We ran CCSD(T)//PBE0-D3(BJ) on the gas-phase reaction Si(OMe)3(O2CH) → Si(OMe)3 + O2CH (remark: not checked against measurements; a large T1 diagnostic; the program warned about an electronic state) and found that its bond dissociation enthalpy, ΔH_298 is 542.5 kJ mol⁻¹.